First-principles data

With r2SCAN+rVV10, we obtain for P_C in BaNCOI [Pnma, No. 62] (1 in 8) a net spin moment of the cell of 1 μB and a largest spin moment on one atom of 0.201 μB.
With mTASK, we obtain for Si_P in Mn2MgP2O8F2 [P-1, No. 2] (1 in 4) a net spin moment of the cell of 1 μB and a largest spin moment on one atom of 3.938 μB.
Calculations on Au substituting for Zn in Ag2ZnSiO4 [Pc] (1 in 4) with r2SCAN+rVV10 yield a net spin moment of the cell of 0.996 μB and a largest spin moment on one atom of 0.244 μB.
Calculations on Sn_Ti (site 1 of 3) in CrTi3CN3 [R3m, No. 160] (16.7% Sn) with HSE yield a net spin moment of the cell of 5.016 μB and a largest spin moment on one atom of 2.493 μB.
Calculations on I_Se in TiAg4Se4 [I-4, No. 82] (1 in 20) with GGA-PBEsol (remark: doubtful: the moment doesn't fit the electron count, so bands are partly filled on this k-mesh) yield a net spin moment of the cell of 0.700 μB and a largest spin moment on one atom of 0.359 μB.
With DFT-LDA, we obtain for Mn_Cd in chalcopyrite cadmium silicon arsenide [I-42d, No. 122] (1 in 8) a net spin moment of the cell of 5 μB and a largest spin moment on one atom of 4.540 μB.
Calculations on He_i^{0} in vanadium(II) bromide [P-3m1, No. 164] (27-atom cell) with r2SCAN+rVV10 (remark: not the ground state) yield a net spin moment of the cell of 27 μB and a largest spin moment on one atom of 2.719 μB.
With DFT-LDA, we obtain for Cd_Te^{0} in Cd7Se5Te2 [I-4m2, No. 119] (28-atom cell) (remark: doubtful: the moment doesn't fit the electron count, so bands are partly filled on this k-mesh) a net spin moment of the cell of 0.528 μB and a largest spin moment on one atom of 0.146 μB.
With r²SCAN, we obtain for Sc substituting for Ba (12-fold site) in Ba2Nb2O7 [P21] (1 in 8) (remark: doubtful) a net spin moment of the cell of 0.333 μB and a largest spin moment on one atom of 0.052 μB.
Calculations on Sc_Ti in Sn3TiSSe7 [P3m1, No. 156] (1 in 4) with HSE (remark: doubtful) yield a net spin moment of the cell of 0.000 μB and a largest spin moment on one atom of 0.000 μB.
With r²SCAN, we obtain for Cl substituting for O in Li6UO6 [R-3m] (1 in 24) a net spin moment of the cell of 1 μB and a largest spin moment on one atom of 0.874 μB.
Calculations on V_Zr^{0} in CrZrB [P4/nmm, No. 129] (24-atom cell) with DFT-LDA (remark: doubtful) yield a net spin moment of the cell of 0.000 μB.
Calculations on Cu_Pd in PdBaCl4 [Pbcn, No. 60] (1 in 4) with TASK yield a net spin moment of the cell of 1.015 μB and a largest spin moment on one atom of 0.549 μB.
With GGA-PBEsol, we obtain for As substituting for W (site 2 of 2) in monoclinic WO3 [P21/c] (1 in 8) (remark: doubtful) a net spin moment of the cell of 0.333 μB and a largest spin moment on one atom of 0.033 μB.
Calculations on a neutral As vacancy in B3P2As [P3m1] (24-atom cell) with PBEsol+D3(BJ) (remark: doubtful: the moment doesn't fit the electron count, so bands are partly filled on this k-mesh) yield a net spin moment of the cell of 0.625 μB and a largest spin moment on one atom of 0.137 μB.
Calculations on P_Ge^{0} in PbGeP2O8 [C2/c, No. 15] (48-atom cell) with r²SCAN yield a net spin moment of the cell of 1 μB and a largest spin moment on one atom of 0.294 μB.
With v2-sregTM, we obtain for a neutral H vacancy in K2H6SnO6 [R-3] (60-atom cell) a net spin moment of the cell of 1.001 μB and a largest spin moment on one atom of 0.675 μB.
Calculations on V_Zr^{0} (site 1 of 3) in Zr3HfO8 [Cm, No. 8] (36-atom cell) with GAM yield a net spin moment of the cell of 2 μB and a largest spin moment on one atom of 0.640 μB.
With r²SCAN, we obtain for Mo-site vanadium in MoRb2O2S2 [C2/c, No. 15] (1 in 4) a net spin moment of the cell of 1 μB and a largest spin moment on one atom of 0.337 μB.
Calculations on a neutral S vacancy (site 3 of 4) in W2S2SeTe [P3m1] (36-atom cell) with rVV10 (remark: doubtful) yield a net spin moment of the cell of 0.103 μB and a largest spin moment on one atom of 0.022 μB.
Calculations on Na substituting for Ba (site 2 of 3) in Ba4Ta2O9 [P63/m] (1 in 8) with GGA-PBEsol (remark: doubtful) yield a net spin moment of the cell of 1 μB and a largest spin moment on one atom of 0.092 μB.
With HSE, we obtain for Co substituting for Ni (12-fold site) in LaNi6Cu6 [C2/m] (1 in 12) (remark: doubtful) a net spin moment of the cell of 9.126 μB.
Calculations on Cd_Y (site 1 of 2) in C-type yttrium oxide (1 in 16) with r²SCAN yield a net spin moment of the cell of 1 μB and a largest spin moment on one atom of 0.128 μB.
With B3LYP, we obtain for Pb_Ga in AlGaIn2As4 [I-42m, No. 121] (1 in 5) (remark: doubtful) a net spin moment of the cell of 1 μB.
With r²SCAN, we obtain for a neutral Al-on-Nb antisite in AlNbO4 [F-43m] (24-atom cell) a net spin moment of the cell of 2 μB and a largest spin moment on one atom of 0.398 μB.
With MS2, we obtain for V_As^{0} (next to 2 Al and 2 Ga) in Al5GaP4As2 [Cm, No. 8] (36-atom cell) (remark: doubtful) a net spin moment of the cell of 0.481 μB and a largest spin moment on one atom of 0.038 μB.
Calculations on Ag substituting for In in wurtzite InN [P63mc] (1 in 18) with optB88-vdW yield a net spin moment of the cell of 2.001 μB and a largest spin moment on one atom of 0.366 μB.
Calculations on Cr_Mg in Bi2MgO6 [P42/mnm, No. 136] (1 in 4) with GGA-PBEsol (remark: doubtful: the moment doesn't fit the electron count, so bands are partly filled on this k-mesh) yield a net spin moment of the cell of 2.553 μB and a largest spin moment on one atom of 2.206 μB.
Calculations on a neutral Cd vacancy (site 2 of 5) in Cd5ZnSTe5 [Pmm2] (24-atom cell) with DFT-LDA (remark: doubtful) yield a net spin moment of the cell of 0.343 μB and a largest spin moment on one atom of 0.058 μB.
With DFT-LDA, we obtain for Bi_Sn in SnHfCd2O6 [R3, No. 146] (1 in 4) (remark: doubtful) a net spin moment of the cell of 0.404 μB and a largest spin moment on one atom of 0.072 μB.
With PBEsol+SOC, we obtain for Re_Hf in 1T-hafnium diselenide (1 in 18) (remark: doubtful) a net spin moment of the cell of 0.002 μB and a largest spin moment on one atom of 0.004 μB.
With GGA-PBEsol, we obtain for Hf-site vanadium in TiZr3Hf2N6 [C2/m, No. 12] (1 in 6) (remark: doubtful) a net spin moment of the cell of 0.611 μB.